Computed values

[Hartree-Fock] As3BGaIn3P2 in C2 (remark: doubtful: it includes the strain energy of another functional's geometry): formation energy referenced to the Imm2 phases of In3Ga2P2As3 and In3B2P2As3 = -6.693 meV atom⁻¹